Simulation summary

rhombohedral InSr2NaBr6 (R3, No. 146) was studied in DFT-PBEsol, where its CBM effective mass equals 0.88 m_0.
Within hybrid DFT (HSE06), MoIrGe (F-43m) is found to have a calculated band gap E_g of 0.00 eV.
cubic HgMg3Te4 (P-43m, No. 215) (uniaxially strained by +3% along [001], zero transverse strain) was studied in AM05, where its total energy per atom referenced to zero strain equals 4.581 meV/atom and its applied uniaxial stress (σ > 0 for tension) equals 1.382 GPa.
monoclinic CdCa4SrSe6 (C2/m, No. 12) was studied in DFT-PBEsol, where its static k value equals 16.2.